DFT results

1. monoclinic ordered Ge0.25Si0.75O2 [C2/m, monoclinic]: PET-MAD-S 1.6 (machine-learned potential) volume 8.2 Å³ per atom
2. BaHfTi2O7 [Imma]: PBEsol volume 12.1 Å³ per atom
3. orthorhombic Ag3Cu3SnSb [Pmm2, orthorhombic], at 4 GPa: PBEsol volume 15.8 Å³ per atom
4. MnGe [P213], +0.75% biaxial strain in the (001) plane: PBEsol volume 13.0 Å³ per atom
5. Tl2LiInCl6 [P-3m1]: PET-OMat-S (machine-learned potential) volume 28.9 Å³ per atom
6. monoclinic ordered K0.25Na0.75MnF3 [Pm, monoclinic]: PBE+U volume 13.8 Å³ per atom
7. Mo4N3 [I4/mmm]: SevenNet-0 (machine-learned potential) volume 11.3 Å³ per atom
8. trigonal ordered Cd0.5Zn0.5Se [P3m1, trigonal], +1% uniaxial strain along [0001]: PBE+D3(BJ) volume 25.9 Å³ per atom
9. orthorhombic Nb2W [Fmmm, orthorhombic]: MACE-MPA-0 (machine-learned potential) volume 17.4 Å³ per atom
10. zinc blende Si0.5Ge0.5, +0.8% biaxial strain in the (110) plane: PET-MAD-S 1.6 (machine-learned potential) volume 21.6 Å³ per atom
11. hexagonal ordered Mo0.5W0.5SSe [P-6m2, hexagonal], +1.5% biaxial strain in the (0001) plane: PET-MAD-S 1.6+D3(BJ) (machine-learned potential) volume 19.6 Å³ per atom
12. orthorhombic MnFeNi2 [Cmmm, orthorhombic], -1.2% biaxial strain in the (100) plane: MEAM (force field) volume 11.4 Å³ per atom
13. tetragonal ordered Sn1.5Ge0.5C [I-4m2, tetragonal], +1% uniaxial strain along [110]: PBE+D3(BJ) volume 19.9 Å³ per atom
14. trigonal TiMoN2 [P-3m1, trigonal], +2% uniaxial strain along [1-100]: PBE volume 10.0 Å³ per atom
15. orthorhombic Pt2PbSi [Pmc21, orthorhombic]: PBE volume 20.6 Å³ per atom
16. trigonal SrCd2As2 [P-3m1, trigonal], +3% uniaxial strain along [1-100]: PBEsol volume 25.5 Å³ per atom